Within r²SCAN molecular dynamics, one impact of a neutral 50 eV Ar atom on amorphous SiO2 with 2.1 OSiMe3 and 2.1 OH per nm² (incident along the normal, on a line that passes 1.65 Å from H 1.5 Å above the top and 0.92 Å from O 1.2 Å below the top, slab at 0 K) (remark: not checked against measurements; the total energy wasn't well conserved; the slab is thin for this impact; one trajectory, not a mean; a learned potential made the glass) is found to have a kinetic energy of the transmitted Ar of 3.07 eV and a share of its energy that the transmitted Ar keeps of 6.1 %.